Calculated properties

With r2SCAN+rVV10, we obtain for ZrIr3B4 (space group P63/m) a crystallographic density D_x of 13.53 g/cc, a decomposition energy ΔE_d (compound minus competing phases) of 1 meV atom⁻¹, a cohesive energy of the solid of 7.32 eV/atom and a density of states at the Fermi energy of 0.32 per eV per atom.

With rev-vdW-DF2, we obtain for HfBH (space group R-3m) a crystallographic density D_x of 11.39 g/cc, a decomposition energy ΔE_d (compound minus competing phases) of -1 meV atom⁻¹ and a density of states at the Fermi energy of 0.11 per eV per atom.

With r2SCAN+D4, we obtain for GePoO4 (space group I41/amd) a crystallographic density D_x of 7.24 g/cc and a decomposition energy ΔE_d (compound minus competing phases) of 42 meV atom⁻¹.

With r2SCAN+rVV10, we obtain for Bi2Te3-type indium(III) telluride a crystallographic density D_x of 6.57 g/cc, a decomposition energy ΔE_d (compound minus competing phases) of 43 meV atom⁻¹, a cohesive energy of the solid of 2.93 eV/atom and a density of states at the Fermi energy of 0.22 per eV per atom. Experiment gives In2Te3 (F-43m) a density of 5.75 g/cm³ and a cohesive energy of 2.72 eV per atom (heats of formation).

Calculations on CaInSn2 (space group P4/mmm) with PBEsol yield a crystallographic density D_x of 6.39 g/cc and a density of states at the Fermi energy of 0.55 per eV per atom.

Calculations on cadmium zirconium bromide (CdZrBr6) (space group P-31c) with r2SCAN+D4 yield a crystallographic density D_x of 4.36 g/cc and a decomposition energy ΔE_d (compound minus competing phases) of 8 meV atom⁻¹.

Calculations on sodium calcium vanadium oxide (NaCaVO4) (space group P21) (nonmagnetic calculation) with r2SCAN yield a crystallographic density D_x of 2.84 g/cc and a cohesive energy of the solid of 5.50 eV/atom.

Calculations on the Li-Pd-Sn compound Li2PdSn (space group F-43m) with r2SCAN yield a crystallographic density D_x of 6.21 g/cc, a decomposition energy ΔE_d (compound minus competing phases) of -28 meV atom⁻¹ and a density of states at the Fermi energy of 0.33 per eV per atom.

With r2SCAN, we obtain for barium indium phosphide (BaIn4P) (space group Cmcm) a crystallographic density D_x of 5.82 g/cc, a decomposition energy ΔE_d (compound minus competing phases) of 165 meV atom⁻¹, a cohesive energy of the solid of 2.88 eV/atom and a density of states at the Fermi energy of 0.46 per eV per atom.

With r2SCAN, we obtain for tin selenide (space group R3m) a crystallographic density D_x of 5.89 g/cc, a decomposition energy ΔE_d (compound minus competing phases) of 42 meV atom⁻¹ and a cohesive energy of the solid of 3.31 eV/atom. In experiments on SnSe (Pnma), the cohesive energy is 619 kJ/mol (heats of formation). In experiments on SnSe (orthorhombic distorted rock salt, Pnma), the density is 6.18 g/cm³ (300 K).

Calculations on Li11Si6As5Te22 (space group C2) with r2SCAN+rVV10 yield a crystallographic density D_x of 4.78 g/cc, a decomposition energy ΔE_d (compound minus competing phases) of 51 meV atom⁻¹ and a cohesive energy of the solid of 3.10 eV/atom.

With r2SCAN+D4, we obtain for zirconium titanium chloride (ZrTiCl4) (space group P-6m2) a crystallographic density D_x of 3.70 g/cc and a decomposition energy ΔE_d (compound minus competing phases) of 5 meV atom⁻¹.